Simulation summary

formula  symmetry  theory  result
tetragonal ThMn<sub>2</sub>Si<sub>2</sub>  I4/mmm  DFT-r2SCAN  6d orbital population per Th atom (occupied states) 3.1; DOS-weighted average of E − E<sub>F</sub> over occupied Th 6d states -2.82 eV; 5f orbital population per Th atom (occupied states) 0.5; DOS-weighted average of E − E<sub>F</sub> over occupied Th 5f states -1.85 eV; 3d orbital population per Mn atom (occupied states) 5.7; DOS-weighted average of E − E<sub>F</sub> over occupied Mn 3d states -2.90 eV
Ca6AgZn  I4/mmm  DFT-r2SCAN  4d orbital population per Ag atom (occupied states) 9.9; DOS-weighted average of E − E<sub>F</sub> over occupied Ag 4d states -4.92 eV; 3d orbital population per Zn atom (occupied states) 10; DOS-weighted average of E − E<sub>F</sub> over occupied Zn 3d states -7.19 eV
monoclinic Ba<sub>2</sub>ZnSi<sub>2</sub>O<sub>7</sub>  C2/c  DFT-r2SCAN  5p orbital population per Ba atom (occupied states) 5.9; centre of gravity of the occupied Ba 5p states with respect to the top of the valence band -10.28 eV; 3d orbital population per Zn atom (occupied states) 9.9; centre of gravity of the occupied Zn 3d states with respect to the top of the valence band -3.75 eV; 3p orbital population per Si atom (occupied states) 0.9; centre of gravity of the occupied Si 3p states with respect to the top of the valence band -3.83 eV
tetragonal La<sub>2</sub>CoPt<sub>3</sub>Si<sub>4</sub>  P-4m2  DFT-r2SCAN  5d orbital population per La atom (occupied states) 2.3; DOS-weighted average of E − E<sub>F</sub> over occupied La 5d states -2.92 eV; 4f orbital population per La atom (occupied states) 0.2; DOS-weighted average of E − E<sub>F</sub> over occupied La 4f states -2.17 eV; 3d orbital population per Co atom (occupied states) 7.8; DOS-weighted average of E − E<sub>F</sub> over occupied Co 3d states -2.08 eV
orthorhombic Ba<sub>5</sub>Ga<sub>4</sub>Te<sub>4</sub>S<sub>7</sub>  Imm2  r2SCAN+rVV10  5p orbital population per Ba atom (occupied states) 6.0; centre of gravity of the occupied Ba 5p states with respect to the top of the valence band -12.56 eV; 4s orbital population per Ga atom (occupied states) 1.0; centre of gravity of the occupied Ga 4s states with respect to the top of the valence band -7.28 eV; 4p orbital population per Ga atom (occupied states) 1.9; 5s orbital population per Te atom (occupied states) 1.7
tetragonal ordered Ta<sub>2.5</sub>Nb<sub>0.5</sub>Pt  P-4m2  DFT-r2SCAN  5d orbital population per Ta atom (occupied states) 4.0; DOS-weighted average of E − E<sub>F</sub> over occupied Ta 5d states -2.65 eV; 4d orbital population per Nb atom (occupied states) 4.3; DOS-weighted average of E − E<sub>F</sub> over occupied Nb 4d states -2.50 eV; 5d orbital population per Pt atom (occupied states) 8.7; DOS-weighted average of E − E<sub>F</sub> over occupied Pt 5d states -4.67 eV
monoclinic K<sub>3</sub>Sc<sub>2</sub>PaTe<sub>6</sub>  C2/m  r2SCAN+rVV10  3p orbital population per K atom (occupied states) 6.0; DOS-weighted average of E − E<sub>F</sub> over occupied K 3p states -15.46 eV; 3d orbital population per Sc atom (occupied states) 1.7; DOS-weighted average of E − E<sub>F</sub> over occupied Sc 3d states -3.10 eV; 6d orbital population per Pa atom (occupied states) 2.5; 5f orbital population per Pa atom (occupied states) 1.9
triclinic LiGaMo<sub>2</sub>O<sub>8</sub>  P-1  DFT-r2SCAN  2p orbital population per O atom (occupied states) 4.8; centre of gravity of the occupied O 2p states with respect to the top of the valence band -1.99 eV
monoclinic C<sub>12</sub>H<sub>16</sub>N<sub>4</sub>O<sub>6</sub>S  P2<sub>1</sub>  r2SCAN+rVV10  2p orbital population per C atom (occupied states) 2.5; centre of gravity of the occupied C 2p states with respect to the top of the valence band -5.84 eV; 1s orbital population per H atom (occupied states) 0.6; centre of gravity of the occupied H 1s states with respect to the top of the valence band -6.01 eV; 2p orbital population per O atom (occupied states) 4.7; centre of gravity of the occupied O 2p states with respect to the top of the valence band -4.03 eV
hexagonal Nb<sub>6</sub>FeSn<sub>2</sub>  P-62m  DFT-r2SCAN  4d orbital population per Nb atom (occupied states) 4.3; DOS-weighted average of E − E<sub>F</sub> over occupied Nb 4d states -2.02 eV; 3d orbital population per Fe atom (occupied states) 6.8; DOS-weighted average of E − E<sub>F</sub> over occupied Fe 3d states -2.24 eV; 5s orbital population per Sn atom (occupied states) 1.2; DOS-weighted average of E − E<sub>F</sub> over occupied Sn 5s states -8.37 eV
monoclinic OsBr<sub>3</sub>Cl  Cc  r2SCAN+rVV10  5d orbital population per Os atom (occupied states) 6.3; centre of gravity of the occupied Os 5d states with respect to the top of the valence band -3.28 eV; 4p orbital population per Br atom (occupied states) 5.2; centre of gravity of the occupied Br 4p states with respect to the top of the valence band -3.24 eV; 3p orbital population per Cl atom (occupied states) 5.3; centre of gravity of the occupied Cl 3p states with respect to the top of the valence band -3.43 eV
Y2C electride  R-3m  r2SCAN+rVV10  4d orbital population per Y atom (occupied states) 1.8; 2p orbital population per C atom (occupied states) 3.4; DOS-weighted average of E − E<sub>F</sub> over occupied C 2p states -1.99 eV
orthorhombic MgGaO(BO<sub>3</sub>)  Pnma  DFT-r2SCAN  4s orbital population per Ga atom (occupied states) 0.5; centre of gravity of the occupied Ga 4s states with respect to the top of the valence band -6.14 eV; 4p orbital population per Ga atom (occupied states) 0.7; centre of gravity of the occupied Ga 4p states with respect to the top of the valence band -4.25 eV; 2p orbital population per B atom (occupied states) 1.0; centre of gravity of the occupied B 2p states with respect to the top of the valence band -4.94 eV
monoclinic Rb<sub>2</sub>TlNpBr<sub>6</sub>  P2<sub>1</sub>/c  r2SCAN+U  4p orbital population per Rb atom (occupied states) 6.0; centre of gravity of the occupied Rb 4p states with respect to the top of the valence band -10.52 eV; 6s orbital population per Tl atom (occupied states) 1.9; centre of gravity of the occupied Tl 6s states with respect to the top of the valence band -4.28 eV; 6p orbital population per Tl atom (occupied states) 0.8; 6d orbital population per Np atom (occupied states) 1.7
orthorhombic Pd<sub>5</sub>In<sub>2</sub>Al  Pbam  DFT-r2SCAN  4d orbital population per Pd atom (occupied states) 9.4; DOS-weighted average of E − E<sub>F</sub> over occupied Pd 4d states -3.22 eV; 5s orbital population per In atom (occupied states) 1.1; DOS-weighted average of E − E<sub>F</sub> over occupied In 5s states -6.46 eV; 5p orbital population per In atom (occupied states) 2.0; DOS-weighted average of E − E<sub>F</sub> over occupied In 5p states -3.89 eV
orthorhombic UVN<sub>2</sub>  Pnma  DFT-r2SCAN  6d orbital population per U atom (occupied states) 2.0; DOS-weighted average of E − E<sub>F</sub> over occupied U 6d states -4.30 eV; 5f orbital population per U atom (occupied states) 2.8; DOS-weighted average of E − E<sub>F</sub> over occupied U 5f states -1.53 eV; 3d orbital population per V atom (occupied states) 3.5; DOS-weighted average of E − E<sub>F</sub> over occupied V 3d states -2.62 eV
tetragonal Ba<sub>2</sub>Pt<sub>4</sub>InBi<sub>3</sub>  P-4m2  r2SCAN+rVV10  5p orbital population per Ba atom (occupied states) 6.0; DOS-weighted average of E − E<sub>F</sub> over occupied Ba 5p states -13.63 eV; 5d orbital population per Pt atom (occupied states) 9.2; DOS-weighted average of E − E<sub>F</sub> over occupied Pt 5d states -3.08 eV; 5s orbital population per In atom (occupied states) 1.4; DOS-weighted average of E − E<sub>F</sub> over occupied In 5s states -5.66 eV
TlCoFe2Cl8  P-1  r2SCAN+U+rVV10  6s orbital population per Tl atom (occupied states) 2.0; DOS-weighted average of E − E<sub>F</sub> over occupied Tl 6s states -3.92 eV; 6p orbital population per Tl atom (occupied states) 0.7; 3d orbital population per Co atom (occupied states) 7.2; DOS-weighted average of E − E<sub>F</sub> over occupied Co 3d states -4.27 eV; 3d orbital population per Fe atom (occupied states) 6.0
orthorhombic CaPtGa  Pnma  DFT-r2SCAN  5d orbital population per Pt atom (occupied states) 9.2; DOS-weighted average of E − E<sub>F</sub> over occupied Pt 5d states -3.37 eV; 4s orbital population per Ga atom (occupied states) 1.4; DOS-weighted average of E − E<sub>F</sub> over occupied Ga 4s states -6.49 eV; 4p orbital population per Ga atom (occupied states) 2.5; DOS-weighted average of E − E<sub>F</sub> over occupied Ga 4p states -2.93 eV
CsTc(PO4)2  R-3  DFT-r2SCAN  2p orbital population per O atom (occupied states) 5.0; DOS-weighted average of E − E<sub>F</sub> over occupied O 2p states -3.81 eV
tetragonal La<sub>2</sub>MnZnC  P4/mmm  DFT-r2SCAN  5d orbital population per La atom (occupied states) 2.4; DOS-weighted average of E − E<sub>F</sub> over occupied La 5d states -1.80 eV; 4f orbital population per La atom (occupied states) 0.2; DOS-weighted average of E − E<sub>F</sub> over occupied La 4f states -1.43 eV; 3d orbital population per Mn atom (occupied states) 5.5; DOS-weighted average of E − E<sub>F</sub> over occupied Mn 3d states -2.68 eV
tetragonal ordered BaSe<sub>0.5</sub>S<sub>0.5</sub>  I4<sub>1</sub>/amd  r2SCAN+rVV10  5p orbital population per Ba atom (occupied states) 6.0; centre of gravity of the occupied Ba 5p states with respect to the top of the valence band -11.75 eV; 4p orbital population per Se atom (occupied states) 5.5; centre of gravity of the occupied Se 4p states with respect to the top of the valence band -0.77 eV; 3p orbital population per S atom (occupied states) 5.5; centre of gravity of the occupied S 3p states with respect to the top of the valence band -0.86 eV
SrNi2RuGa4  R-3m  DFT-r2SCAN  4p orbital population per Ga atom (occupied states) 2.3; DOS-weighted average of E − E<sub>F</sub> over occupied Ga 4p states -3.35 eV
Cs4Mn2PdF12  I41/amd  r2SCAN+U  5p orbital population per Cs atom (occupied states) 6.0; centre of gravity of the occupied Cs 5p states with respect to the top of the valence band -6.37 eV; 3d orbital population per Mn atom (occupied states) 4.8; centre of gravity of the occupied Mn 3d states with respect to the top of the valence band -3.76 eV; 4d orbital population per Pd atom (occupied states) 8.4; centre of gravity of the occupied Pd 4d states with respect to the top of the valence band -1.10 eV